DFT results

Within r2SCAN+rVV10, the band of the skeletal bend at C bonded to O and Ru (mixed with the skeletal bend at Ru bonded to seven C and O; antisymmetric Ru-C stretch of C bonded to O and Ru; the 2nd highest in wavenumber of 3 such; one mode per cell) at the reacting site after the step O-H* + RuCpEt(CO)2 → O-Ru(C5H5)(CO)2* + C2H6 on (101)-oriented alpha-cristobalite SiO2 with 4.9 Q3 Si-OH surface sites per nm² (cell area 1.6 nm²) (remark: such values missed their lab check in r2SCAN+rVV10; the product may have lower forms) is found to have a harmonic frequency ω of 532 cm⁻¹ and a harmonic vibrational frequency upon H-to-D isotopic substitution of 531 cm⁻¹.